Computed values

## TiSnB2O6 (space group R-3, no. 148)
DFT-r2SCAN results
electron density of states mass: 12 m_e
effective density of conduction states at 300 K: 1e+21 per cm³
distance to the next conduction band: 0.01 eV
hole mass: 1.3 m_e
hole density of states mass: 4.4 m_e
effective density of valence states at 300 K: 2.3e+20 per cm³

## orthorhombic CuSrO2
DFT-r2SCAN results
electron density of states mass: 9.2 m_e
effective density of conduction states at 300 K: 7e+20 per cm³
distance to the next conduction band of its spin: 0.11 eV
hole mass: 0.91 m_e
hole density of states mass: 4.6 m_e
effective density of valence states at 300 K: 2.5e+20 per cm³

## Ca2KAtO6 (space group R3, no. 146)
DFT-r2SCAN results
electron density of states mass: 1.0 m_e
effective density of conduction states at 300 K: 2.6e+19 per cm³
distance to the next conduction band: 4.59 eV
hole mass: 13 m_e
hole density of states mass: 8.7 m_e
effective density of valence states at 300 K: 6.4e+20 per cm³

## WO3 (space group Pbcm)
DFT-r2SCAN results
electron density of states mass: 1.0 m_e
effective density of conduction states at 300 K: 2.7e+19 per cm³
distance to the next conduction band: 0.14 eV
hole mass: 1.6 m_e
hole density of states mass: 4.7 m_e
effective density of valence states at 300 K: 2.6e+20 per cm³